Calculated properties

[DD-RSH-CAM] tetragonal zirconium(IV) oxide, Ag-for-Zr substitution: d_NN(Ag–O) at q = -2 = 2.13 angstrom, displacement of Ag from the lattice site in charge state -2 = 0.17 angstrom, d_NN(Ag–O) at q = -3 = 2.37 angstrom, displacement of Ag from the lattice site in charge state -3 = 0.00 angstrom
[DFT-HSE06] orthorhombic lead(II) zirconate (PbZrO3) (Pbam, no. 55), Ag-for-Pb substitution, Wyckoff position 4h, coordinated by 8 O at 2.73 Å on average: d_NN(Ag–O) at q = +1 = 1.97 angstrom, displacement of Ag from the lattice site in charge state +1 = 1.34 angstrom, d_NN(Ag–O) at q = -1 = 2.46 angstrom, displacement of Ag from the lattice site in charge state -1 = 0.11 angstrom, d_NN(Ag–O) at q = -3 = 2.98 angstrom, displacement of Ag from the lattice site in charge state -3 = 0.83 angstrom
[DFT-r2SCAN] HfO2 (Pca21), interstitial Ag (remark: the guest may have taken a host atom's site; this charge state isn't settled): d_NN(Ag–O) at q = -2 = 2.36 angstrom
[DD-RSH-CAM] B-ditantalum pentoxide (C2/c, no. 15), Ag-for-Ta substitution: d_NN(Ag–O) at q = +4 = 1.92 angstrom, displacement of Ag from the lattice site in charge state +4 = 0.30 angstrom, d_NN(Ag–O) at q = +3 = 1.93 angstrom, displacement of Ag from the lattice site in charge state +3 = 0.31 angstrom, d_NN(Ag–O) at q = +2 = 2.04 angstrom, displacement of Ag from the lattice site in charge state +2 = 0.44 angstrom
[DD-RSH-CAM] rutile titanium(IV) oxide, Ag-for-Ti substitution: d_NN(Ag–O) at q = +1 = 1.97 angstrom, displacement of Ag from the lattice site in charge state +1 = 0.00 angstrom, d_NN(Ag–O) at q = 0 = 2.00 angstrom, displacement of Ag from the lattice site in charge state 0 = 0.00 angstrom, d_NN(Ag–O) at q = -1 = 2.10 angstrom, displacement of Ag from the lattice site in charge state -1 = 0.00 angstrom